compound; symmetry; case; method; result; experiment
VTaNb2C4; I-4m2; -; RPBE; density of states within about 0.2 eV of the Fermi level 0.435 states/eV per atom; -
Li2AgAl; F-43m; -; rSCAN; "density of states within about 0.2 eV of the Fermi level 0.309 states/eV per atom; mean Fermi velocity 10.49 10⁵ m/s"; -
NbAgCuAl; P4mm; -; LDA; "density of states within about 0.2 eV of the Fermi level 0.299 states/eV per atom; mean Fermi velocity 6.458 10⁵ m/s"; -
CaPt5; P6/mmm; -; PBEsol; "density of states within about 0.2 eV of the Fermi level 0.573 states/eV per atom; Drude plasma energy (mean over directions) 5.031 eV; Drude plasma energy (in the basal plane) 4.655 eV; Drude plasma energy (along c) 5.710 eV; resistivity times mean free path, ρλ (mean over directions) 11.78 10⁻¹⁶ Ω m²; resistivity times mean free path, ρλ (in the basal plane) 14.44 10⁻¹⁶ Ω m²"; -
NaZnSb (sodium zinc antimonide); P4/nmm; at 1 GPa; PBEsol; "density of states within about 0.2 eV of the Fermi level 0.098 states/eV per atom; Drude plasma energy (mean over directions) 1.731 eV; Drude plasma energy (in the basal plane) 2.083 eV; Drude plasma energy (along c) 0.562 eV; resistivity times mean free path, ρλ (mean over directions) 87.62 10⁻¹⁶ Ω m²; resistivity times mean free path, ρλ (in the basal plane) 63.69 10⁻¹⁶ Ω m²"; -
C15 Pt2La; Fd-3m; -; PBE; density of states within about 0.2 eV of the Fermi level 0.375 states/eV per atom; -
L12 Pt3Zn; Pm-3m; -; r2SCAN; "density of states within about 0.2 eV of the Fermi level 0.835 states/eV per atom; mean Fermi velocity 4.629 10⁵ m/s"; -
CaSi2 (calcium disilicide); Fm-3m; -; vdW-DF-C09; "density of states within about 0.2 eV of the Fermi level 0.421 states/eV per atom; mean Fermi velocity 5.987 10⁵ m/s; energy relative to the R-3m structure 825.9 meV/atom"; -
InZnSb; P4/nmm; cell parameters taken from NaZnSb; PBEsol; "density of states within about 0.2 eV of the Fermi level 0.374 states/eV per atom; Drude plasma energy (mean over directions) 6.023 eV; Drude plasma energy (in the basal plane) 6.217 eV; Drude plasma energy (along c) 5.615 eV; resistivity times mean free path, ρλ (mean over directions) 13.32 10⁻¹⁶ Ω m²; resistivity times mean free path, ρλ (in the basal plane) 12.55 10⁻¹⁶ Ω m²"; -
Ti2TaC2N; P-3m1; cell parameters taken from Hf2TaC2N; PBEsol; density of states within about 0.2 eV of the Fermi level 0.400 states/eV per atom; -
Au (gold); Fm-3m; at 8 GPa; PBE+D3; "density of states within about 0.2 eV of the Fermi level 0.274 states/eV per atom; mean Fermi velocity 13.65 10⁵ m/s; Drude plasma energy (mean over directions) 9.142 eV; resistivity times mean free path, ρλ (mean over directions) 8.169 10⁻¹⁶ Ω m²"; Au (Fm-3m) at ambient pressure: plasma energy = 8.7 eV
Pt; Fm-3m; at 1.5 GPa; r2SCAN; "density of states within about 0.2 eV of the Fermi level 1.746 states/eV per atom; mean Fermi velocity 4.353 10⁵ m/s; Drude plasma energy (mean over directions) 8.899 eV; resistivity times mean free path, ρλ (mean over directions) 3.588 10⁻¹⁶ Ω m²"; Pt (fcc, Fm-3m) at ambient pressure: plasma energy = 5.15 eV (optical)
cubic Laves phase lanthanum dialuminide; Fd-3m; -; PBE+SOC; density of states within about 0.2 eV of the Fermi level 0.628 states/eV per atom; -
CuIr; P4/mmm; -; PBE; "density of states within about 0.2 eV of the Fermi level 1.571 states/eV per atom; mean Fermi velocity 3.354 10⁵ m/s"; -
WGeSi; Fdd2; cell parameters taken from TiGeSi; PBEsol; "density of states within about 0.2 eV of the Fermi level 0.312 states/eV per atom; Drude plasma energy (mean over directions) 2.888 eV; resistivity times mean free path, ρλ (mean over directions) 25.34 10⁻¹⁶ Ω m²"; -
rutile iridium oxide; -; under biaxial strain of -2.4% in the (001) plane; BLYP; "density of states within about 0.2 eV of the Fermi level 0.518 states/eV per atom; energy relative to the unstrained cell 18.54 meV/atom; mean in-plane stress, positive in tension -10.93 GPa"; -